Calculated properties

Crystal	Symmetry	Method	Result
Y2SeS2	Immm	r2SCAN+rVV10 shifted to the HSE06 gap	refractive index na at 589 nm 2.61; refractive index at 589 nm for light polarized along b 2.46; n (E ∥ c, λ = 589 nm) 2.52
CoHfLa	No. 129	DFT (r2SCAN)	unscreened Drude plasma energy 4.82 eV; lowest bare plasma energy over all polarisations 4.30 eV; lowest-energy plasmon 12.87 eV; solar energy absorption of an opaque layer 44 %; T_lum (film thickness 10 nm) 22 %; width of the hyperbolic region 0.00 eV
ClGeTe	No. 2	DFT (r2SCAN)	r2SCAN band gap without spin-orbit coupling 0.27 eV
IrPt₅Sc₄	No. 12	DFT (r2SCAN)	Sc–Pt nearest-neighbor distance 2.59 angstrom; Sc–Ir nearest-neighbor distance 2.71 angstrom; Ir–Pt nearest-neighbor distance 2.79 angstrom